crystal & system & functional & remark & result \\
\hline
the reaction Si2Cl6* → 2 SiCl3* on Si-terminated CoSi2(111) precovered with 1.3 iPr-amd per nm² & 1.49 nm² cell, iPr-amd: N,N'-diisopropylacetamidinate & harmonic transition-state theory on rev-vdW-DF2 & this method missed its lab check on clean surfaces' barriers; only an estimate, as no saddle converged; may be too fast, as any rise to the separated fragments isn't counted & log10 of the forward rate constant in s⁻¹ (200 °C) -7.6; log10 of the forward rate constant in s⁻¹ (300 °C) -4.0; log10 of the forward rate constant in s⁻¹ (400 °C) -1.4; log10 of the reaction probability per collision from the gas (300 °C, if the layer doesn't block it) -16.8 \\
dissociation of adsorbed HI into adsorbed H and I on Ru(0001) with 2.9 preadsorbed CH2CHCH2 per nm² & cell cross-section 1.02 nm^2 & harmonic transition-state theory on r2SCAN+rVV10//rev-vdW-DF2 & the same calculation in rev-vdW-DF2 missed its lab check on clean surfaces' barriers & log10 of the forward rate constant in s⁻¹ (200 °C) 10.4; log10 of the forward rate constant in s⁻¹ (300 °C) 10.8; log10 of the forward rate constant in s⁻¹ (400 °C) 11.1; log10 of the backward rate constant in s⁻¹ (300 °C, per site at unit coverages) -11.1 \\